Computed values

monoclinic CuNb2O6 (space group P21/c) | DFT (r2SCAN) | volumetric mass density: 5.58 g/cc | cohesion energy: 6.17 eV/atom [lab value: CuNb2O6 (phase not stated): density 5.6 g/cm³]